Q: What does RPBE give for the holmium iron germanide HoFe2Ge2 (I4/mmm, #139) (compare: elements) (remark: 4f moments left out)?
A: The largest moment on an atom in RPBE is 2.43 μB.